Computed values

1. amorphous WO3 (OH coverage 4.1 nm⁻²) as native tungsten oxide, functionalized via O-H* + MoOF4 → O-MoOF3* + HF, reaction MoOF3* + H2 → MoHOF2* + HF, A = 1.46 nm² per cell: r2SCAN+rVV10 (remark: one patch of a glass that a learned potential made; the precursor's own reaction is doubtful) dTS(H–F) of the bond formed in the reaction 1.16 Å, dTS(Mo–H) of the bond formed in the reaction 1.93 Å, H-H distance at the transition state, for a bond that the reaction breaks 0.97 Å, dTS(Mo–F) of the bond cleaved in the reaction 3.56 Å, lower bound on the imaginary frequency along the reaction coordinate at the transition state 360 cm^-1, zero-point correction to the activation energy measured from the separated reactants 0.05 eV
2. amorphous InGaZnO4 with 6.9 OH per nm², reaction O-H* + MoF6 → O-MoF5* + HF (with that O pulled off the surface in the product's settled form), 1.16 nm² cell: r2SCAN+rVV10 (remark: one patch of a glass that a learned potential made; other bonds change too; the slab has a lower form) dTS(H–F) of the bond formed in the reaction 1.04 Å, dTS(Mo–O) of the bond formed in the reaction 1.74 Å, dTS(O–H) of the bond cleaved in the reaction 1.33 Å, lower bound on the imaginary frequency along the reaction coordinate at the transition state 64 cm^-1